Simulation summary

chalcopyrite magnesium germanium diphosphide, N-on-P substitution (N$_{\mathrm{P}}$), on 1 of 16 sublattice sites
functional: HSEsol
computed widest gap near the Fermi level: 1.805 eV
computed gap between filled and empty levels: 1.805 eV
expt.: undoped MgGeP2 (sphalerite, F-43m): band gap 2.0 eV

Ca2Zn3Al [P63/mmc]
functional: HSEsol
computed band gap: 0.00 eV

MnSe (manganese monoselenide) [#166], neutral Se vacancy (V$_{\mathrm{Se}}$) (site 1 of 2), 24 atoms per supercell
functional: MS1
remark: not the ground state
density of states within about 0.4 eV of the Fermi level: 0.635 states/eV per atom
spin polarisation near the Fermi level: -3.53 %
net spin moment of the cell: 51.32 μB
largest spin moment on one atom: 4.270 μB

AuAlS$_{2}$(110) [#13], d$_{slab}$ = 12.6 Å
functional: DFT (PBEsol)
surface energy: 0.67 J/m²